DFT results

sodium zinc pyrophosphate (#136) | r2SCAN | mean Bader charge on sodium atoms: 0.91 e | mean Bader charge on zinc atoms: 1.40 e | mean Bader charge on phosphorus atoms: 3.86 e | mean Bader charge on oxygen atoms: -1.56 e
La2IBr5 (Pm) | r2SCAN+rVV10 | mean Bader charge on lanthanum atoms: 2.00 e | mean Bader charge on iodine atoms: -0.59 e | mean Bader charge on bromine atoms: -0.68 e